Simulation summary

[LDA] Zn-Ti co-doped wurtzite GaN with 16.7% Zn and 16.7% Ti on the cation sites, (0001) film, equibiaxial strain +2%, one SQS realization, cell contents Ga32Zn8Ti8N48 (remark: the same calculation in r2SCAN+rVV10 missed its lab check): high-frequency relative permittivity ε_∞ perpendicular to c = 6.75, out-of-plane optical dielectric constant (parallel to c) = 7.02
[r2SCAN] In segregant at the N-terminated Cu(111)/TiN(111) coincidence interface, 1 solute per 0.66 nm², 4:3 surface unit cell match, twist angle 30°, TiN strain -2.4% and -2.4% (remark: this method missed its lab check; an idealized interface, with no sites tried inside the TiN): Rice-Wang ΔW_sep per solute, solute retained on the cleaved Cu surface (< 0 embrittling) = -1.25 eV, change in ideal work of separation per area, solute remaining on the Cu surface = -0.30 J/m²
[transition-state theory with Eckart tunneling on ωB97M-V//ωB97X-D3(BJ)] gas-phase reaction HfCpCl3 + Si(OSiH3)3 → HfCpCl2 + SiCl(OSiH3)3, second reactant: a molecular model of an E′ centre, which is a threefold Si with an unpaired electron; surface modeled: silica (remark: not checked against measurements; overstated, as the saddle lies below the reactants; strong spin-orbit coupling is left out): log10 of the per-collision reaction probability at 100 °C in the high-pressure limit = -8.5, log10 of the per-collision reaction probability at 200 °C in the high-pressure limit = -8.4, log10 of the per-collision reaction probability at 300 °C in the high-pressure limit = -8.3, log10 of the per-collision reaction probability at 400 °C in the high-pressure limit = -8.2
[a collision-limit estimate on ωB97M-V//PBE0-D3(BJ)] gas-phase reaction MnCl(CO)5 → Mn(CO)5 + Cl (remark: not checked against measurements): upper-bound log10 k(p→∞) at 200 °C, with k in s⁻¹ = -19.1, upper-bound log10 k(p→∞) at 300 °C, with k in s⁻¹ = -12.8, upper-bound log10 k(p→∞) at 400 °C, with k in s⁻¹ = -8.3
[HSE06] amorphous HfO2 on amorphous In2O3, Hf atom (bonded to 5 O at 1.99 to 2.25 Å and 1 N at 2.25 Å; bonded to the added N; 0.6 Å into the amorphous HfO2 from the interface) at an O vacancy with added NH (charge 0; 1.0 Å into the amorphous In2O3 from the interface) in a stack (remark: one small model of the interface): IAO partial charge on Hf in the ground state = 1.63 e
[r2SCAN+rVV10] polar orthorhombic (Pca21) Hf0.5Zr0.5O2 with Gd on 12.5% of the cation sites and Ta on 12.5% of the cation sites, mechanically free, single Hf12Zr12Gd4Ta4O64 SQS, monodomain, long axis as 1, polarization as 3, sign of P taken from the fluorite reference (remark: not checked against measurements): d33 = -3.3 pm/V, d31 = -4.1 pm/V, d32 = -2.2 pm/V, d15 = -3.4 pm/V, d24 = 8.7 pm/V, film piezoelectric modulus d33,f under substrate clamping, along c = -5.27 pm/V
[r2SCAN] amorphous In-Ga-Zn oxide (In:Ga:Zn = 1:2:1), In atom (bonded to 6 O; 3.99 Å from the defect) at interstitial H (charge -1; as H on metal; nearest metals Zn at 1.7 Å, In at 2.0 Å, In at 2.6 Å, Zn at 3.0 Å and Ga at 3.1 Å) (remark: such values missed their lab check, which had only other elements; a learned potential made the glass; usually not the lowest form at this charge): ¹¹⁵In quadrupolar coupling constant C_Q = -228 MHz, quadrupolar asymmetry parameter η_Q = 0.71
[r2SCAN+rVV10] gaseous bis(acetylacetonato)nickel (Ni(acac)2), C atom (bonded to H and 2 C; one of 2 alike), one molecule in free space: bond distance R(C–H) = 1.08 Å, r(C-C) = 1.39 Å